Calculated properties

- LiCa4B3N6 (Im-3m), Ge dopant on a B site (Ge(B)), 1 in 6: r2SCAN+rVV10 net spin moment of the cell 1 μB, largest spin moment on one atom 0.210 μB